DFT results

HISS run on an O vacancy near the interface of amorphous Al2O3 on amorphous SiO2, 0.5 Å into the amorphous SiO2 from interface 1, at a site bonded to 1 Al + 1 Si (remark: one site in one model; the same calculation in HSE06 missed its lab check) finished: thermodynamic transition level ε(+2/0) relative to the valence band maximum of amorphous Al2O3 = 2.76 eV
harmonic transition-state theory on rev-vdW-DF2 run on the reaction N2H4* → 2 NH2* on Mo(111) (remark: this method missed its lab check on barriers) finished: log10 of the rate constant of the forward reaction in s⁻¹ at 200 °C = 11.2, log10 of the rate constant of the forward reaction in s⁻¹ at 300 °C = 11.6, log10 of the rate constant of the forward reaction in s⁻¹ at 400 °C = 11.9, log10(k_rev/s⁻¹) at 300 °C, per site at unit coverages = -14.7, log10 γ at 300 °C, γ = reaction probability per gas-surface collision = 0.0
r²SCAN+rVV10 run on NH2/H-terminated Si(100)-(2×1) (one of each per dimer, all NH2 on the same side of the dimer row), full inhibitor layer of butanethiol (bound by BuSH + NH2* → C4H9S* + NH3), in-plane cell area 1.18 nm², areal density of 3.4 molecules/nm² (remark: this method missed its lab check on layers' densities and losses; this layer may not form) finished: mean ΔE_rxn per molecule = -0.59 eV, re-adsorption reaction energy of the least strongly bound molecule = -0.51 eV
ωB97M-V/SMD//B3LYP-D4 with no outer waters run on aqueous [SbF4(OH)2]⁻, octahedral, singlet finished: intrinsic atomic orbital partial charge on antimony = 2.58 e, average F ligand charge (IAO) = -0.64 e, ⟨q_IAO⟩ of the OH ligands = -0.50 e, partial charge on the most positive H atom from intrinsic atomic orbital analysis = 0.413 e
r²SCAN+rVV10 with HSE06 band edges run on 2H-MoS2, Se substituting for S (Se_S) finished: only stable charge state = 0.00 e
ωB97M-V//ωB97X-D3(BJ) run on the gas-phase dissociation Ta(OH)⁺ → Ta⁺ + OH (remark: not checked against measurements; a ground state's spin is unsure; an atom's spin-orbit lowering may be too small) finished: E_diss at 0 K = 5.44 eV
B2GP-PLYP-D3(BJ)//ωB97X-D3(BJ) run on gas-phase dissociation tBu-dad → (CH3)3CNCH + (CH3)3CNCH, parent molecule: 1,4-di-tert-butyl-1,4-diazabutadiene (remark: not checked against measurements) finished: bond dissociation energy at 0 K = 3.72 eV
PBE0-D3(BJ) run on gas-phase reaction Ta(NtBu)H(NEt2)2 → Ta(NtBu)(NEt2) + HNEt2 (remark: not checked against measurements) finished: enthalpy change of the reaction at 298 K = 335.7 kJ mol⁻¹, entropy change of the reaction at 298 K and 1 bar = 200 J/(mol K)